Calculated properties

We ran r2SCAN+rVV10 on the reaction Me* → CH2* + H* (ligand's decomposition on a metal; following CH4 → Me* + H) on Al(111) clean surface (lateral cell area of 1.10 nm²) and found that its activation barrier is 1.87 eV and its reverse barrier is 0.99 eV.
When threefold-coordinated Si with back bonds to one Ge, one O and one Si near the interface of HfO2/SiO2 on Si-strained Si0.75Ge0.25(001) (0.6 Å into the Si0.75Ge0.25 from interface 1, the upper (001) face of Si0.75Ge0.25 against SiO2, total charge 0, reaction: Si-H + H2S → Si-SH + H2) is calculated with r2SCAN (remark: one path at one site in one model; an end point may not be fully relaxed; the reactants have a lower arrangement; the products have a lower arrangement; only H's modes are counted; not checked against measurements), the zero-point correction to the forward barrier (with hydrogen) is -0.075 eV, the zero-point correction to the forward barrier (with deuterium) is -0.053 eV, the zero-point correction to the reverse barrier (with hydrogen) is 0.015 eV, the zero-point correction to the reverse barrier (with deuterium) is 0.010 eV, the zero-point correction to the reaction energy (with hydrogen) is -0.089 eV and the zero-point correction to the reaction energy (with deuterium) is -0.063 eV.
When an isolated slab with 2 metal-atom layers built from bulk ferroelectric Pca21 ZrO2 in the (010) orientation (c as the polar axis, uptake of 2 H2O per surface in a 27 Å² cell) is calculated with one-shot HSE06 on r2SCAN+rVV10 orbitals and geometries (remark: the same calculation in r2SCAN+rVV10 missed its lab check), the surface energy (mean of both faces, relative to the crystal and free H2O at 0 K) is -0.05 J/m2.
When gaseous Ti(NH2)3 (name: triamidotitanium) is calculated with G0W0@ωB97X-D3(BJ)//ωB97X-D3(BJ) (remark: not checked against measurements), the binding energy of occupied level 7 (counted from the highest, with levels of like energy grouped) is 25.5 eV.
We ran rev-vdW-DF2 on Al(CH3CH(CH2)CH3)2* + CuCl* → Al(CH3CH(CH2)CH3)2Cl* + Cu* on the Al/Cu-terminated (101) surface of θ-CuAl2 (remark: this method puts whole depositions too far uphill) and found that its reaction energy (each species adsorbed separately) is -0.19 eV.
When a substitutional silicon impurity at the hafnium site next to a substitutional titanium impurity at the hafnium site in HfO2 [Pca21, No. 29] (charge state -1, C1 symmetry) is calculated with HSE06 at r2SCAN's lattice, the mean distance from Si to 3 O neighbours (for the defect's Si, 96-site cell, one k-point) is 1.779 Å.
We ran LC-ωPBE-D3(BJ)/SMD//B3LYP-D4 on oxidation of SiF3-H at its Si-H bond by H2O2 with F⁻ ions in aqueous solution (3 extra waters included explicitly, relative to the preassociated etchant at 1 M, multistep oxidation path) (remark: this method missed its lab check) and found that its Gibbs energy barrier at 25 °C (largest rise from the reactants or any minimum reached first, even off the path) is 92.1 kJ/mol and its log10 of the Eyring rate per bond in s⁻¹ (25 °C, 1 mol/L of preassociated etchant) is -3.3.
We ran r2SCAN+rVV10//rev-vdW-DF2 on the reaction CH3OH* → CH3* + OH* on Mo(110) precovered with 8.0 O per nm² (1.12 nm² cell) (remark: not checked against measurements) and found that its reaction energy (each species adsorbed separately) is -1.47 eV.